First-principles data

Cu [Fm-3m, no. 225], W_Cu-O_i pair, 108-site cell, d_pair = 3.11 Å, 3 host neighbors in common, CN(O–Cu) = 6 by DFT-r2SCAN => change in the relaxation volume on pairing -0.4 Å³, largest displacement of a host atom 0.22 Å, Bader charge of W 0.55 e, shortest W-Cu distance 2.54 Å, displacement of W off the lattice site 0.06 Å, Bader charge of O -1.13 e
bare Mo(110), bis(cyclopentadienyl)dihydridomolybdenum adsorbed on a full inhibitor layer of acetic acid (bound by AcOH → C2H3O* + O* + ½ H2; 3.9 per nm²), 1.54 nm² cell by r2SCAN+rVV10 => shortest distance from the molecule's H to the surface's Mo 1.92 Å, shortest distance from the molecule's Mo to an inhibitor's O 2.10 Å, height of the precursor's Mo above the undisturbed layer's top heavy atom -0.6 Å, net Bader charge of the adsorbed molecule -0.06 e
perovskite-type SrTiO3 in which zirconium replaces 1 of the titanium atoms in 4 formula units, (111)-oriented film under 0% biaxial strain, space group P1, pseudocubic axes with a ≤ b ≤ c by DFT (LDA) (remark: not checked against measurements; for one orientation of the dopants) => lattice constant a 3.893 Å, lattice constant b 3.896 Å, lattice constant c 3.940 Å, volume per formula unit 59.75 Å³, mean bond angle at the anions that join octahedra 165.6 degrees, largest deviation of a cell angle from 90° 0.4 degrees
gaseous bis(trimethylsilyl)selenium (Se(SiMe3)2), Se atom (bonded to 2 Si), isolated molecule by r2SCAN ΔSCF on r2SCAN+rVV10 geometries (remark: its lab check passed, but lacked some of these elements) => core-level Se 3d5/2 binding-energy shift (relative to Se bonded to 2 H in gaseous H2Se) -2.60 eV, initial-state part of the Se 3d5/2 shift (relative to Se bonded to 2 H in gaseous H2Se) -1.26 eV, final-state (screening) part of the Se 3d5/2 shift (relative to Se bonded to 2 H in gaseous H2Se) -1.34 eV